Calculated properties

compound  symmetry  theory  remark  magnetization M [Bohr magnetons per atom]
Sr16Ti6IrTaO32  #123  r2SCANh  -  0.00
CaPbW2O8  #82  DFT-r2SCAN  -  0.00
Pb5Ta4O15  #164  DFT-HSE06  -  0.00
RhPt2  Cmcm  r2SCAN+rVV10  the magnetic order is undecided  0.49
Ba31O30(OH)Br  #1  PBE0  -  0.00
W3SeF16  P1  DFT-r2SCAN  -  0.00
boron monoarsenide  #186  HSE06+D3  -  0.00
Pt8Ag14F  #166  DFT-r2SCAN  -  0.00
ReAlSi  #129  DFT-r2SCAN  -  0.00
LiYH4  #50  DFT-r2SCAN  -  0.00
Rh4Ti3Te4  #121  r2SCAN+rVV10  -  0.00
Ta2BC  #63  DFT-r2SCAN  -  0.00
NbPd2Pt  #139  DFT-r2SCAN  -  0.00
ZrSn2Se4  #62  rev-vdW-DF2  -  0.00
Mg2RhBeB5  #55  DFT-r2SCAN  -  0.00
Cu2Au2Te5Se  #59  DFT-r2SCAN  -  0.00
VF5  I4  r2SCAN+rVV10  -  0.00
Nb4Fe5Si3  #166  DFT-r2SCAN  -  0.00
V4Ni12Cu3Ga  P21/m  DFT-r2SCAN  the magnetic order is undecided  0.00
Fe3Co7  #123  DFT-r2SCAN  -  2.17
sodium tetrathiotantalate  #114  DFT-r2SCAN  -  0.00
ThSiPO2N3  #14  DFT-r2SCAN  -  0.00
TlBa2AlS4  #62  r2SCAN+rVV10  -  0.00
CsLi2TaSi4O12  C2  DFT-r2SCAN  -  0.00